formula; case; method; remark; one-third of the trace of the ¹⁷O hyperfine tensor [MHz]; smallest-magnitude ¹⁷O A-tensor principal component [MHz]; principal ¹⁷O hyperfine coupling constant of intermediate magnitude [MHz]; ¹⁷O hyperfine coupling Azz (largest-magnitude principal value) [MHz]
non-crystalline InGaZnO₄; "O atom (neighbours In at 2.02 Å (which has 4 O), In at 2.10 Å (6 O), In at 2.24 Å (4 O); 3.09 Å from the defect) at an O vacancy holding one H (charge 0; as H on metal; the missing O was bonded to 1 In, 1 Ga and 1 Zn; nearest metals Ga at 1.6 Å, In at 1.8 Å, Ga at 2.6 Å, Ga at 3.5 Å and Ga at 3.6 Å)"; HSE06 on r²SCAN geometries; "not checked against measurements; a learned potential made the glass; the structure isn't a minimum in HSE06; this form is never the stable one in HSE06"; -61.9; -51.0; -51.3; -83.5